Simulation summary

According to DFT-HSE06, tin on the indium site near the interface of a-HfO<sub>2</sub> on a-In<sub>2</sub>O<sub>3</sub> (in the amorphous In<sub>2</sub>O<sub>3</sub>, 6.6 Å away from interface 1) (remark: one site in one model; shallow levels aren't counted) has a q for E<sub>VBM</sub> ≤ E<sub>F</sub> ≤ E<sub>CBM</sub> in a-In<sub>2</sub>O<sub>3</sub> of 1 e.